## FeMo2Nb3 (Cmmm)
r2SCAN results
maximum ρλ over the transport axes: 11.7 ×10⁻¹⁶ Ω m²
current spin polarization: -50 %

## Mn2RuN (R3m)
r2SCAN results
maximum ρλ over the transport axes: 16.2 ×10⁻¹⁶ Ω m²

## AlTi4MgN2 (P-6m2)
r2SCAN results
maximum ρλ over the transport axes: 51.5 ×10⁻¹⁶ Ω m²

## Zn5Pt2Rh (I4/mmm)
r2SCAN results
maximum ρλ over the transport axes: 13.7 ×10⁻¹⁶ Ω m²

## GaPdCa4 (C2/c)
r2SCAN results
maximum ρλ over the transport axes: 33.0 ×10⁻¹⁶ Ω m²
current spin polarization: 2 %

## BiBa2 (I4/mmm)
r2SCAN+rVV10 results
maximum ρλ over the transport axes: 554 ×10⁻¹⁶ Ω m²

## Y4Bi2PSe (P2/m)
r2SCAN+rVV10 results
maximum ρλ over the transport axes: 30.6 ×10⁻¹⁶ Ω m²

## orthorhombic perovskite IrCaO3
r2SCAN results
maximum ρλ over the transport axes: 41.8 ×10⁻¹⁶ Ω m²
current spin polarization: -98 %

## Mg4Y3Sr (P4/mmm)
r2SCAN results
maximum ρλ over the transport axes: 21.4 ×10⁻¹⁶ Ω m²
current spin polarization: 13 %

## Mg6ScLa5 (Cmmm)
r2SCAN results
maximum ρλ over the transport axes: 27.7 ×10⁻¹⁶ Ω m²
current spin polarization: -9 %

## LaYIr (C2/m)
r2SCAN results
maximum ρλ over the transport axes: 18.0 ×10⁻¹⁶ Ω m²

## Zn3Pt2NiY3 (P-62m)
r2SCAN results
maximum ρλ over the transport axes: 20.7 ×10⁻¹⁶ Ω m²

## Ir6ScSi4 (P-6m2)
r2SCAN results
maximum ρλ over the transport axes: 34.5 ×10⁻¹⁶ Ω m²

## PrMo2Si2C (P4/mmm)
r2SCAN results
maximum ρλ over the transport axes: 17.5 ×10⁻¹⁶ Ω m²

## BiGa3Pt4Sr2 (P-4m2)
r2SCAN results
maximum ρλ over the transport axes: 59.9 ×10⁻¹⁶ Ω m²

## Al6AgLa (P4/mmm)
r2SCAN results
maximum ρλ over the transport axes: 34.4 ×10⁻¹⁶ Ω m²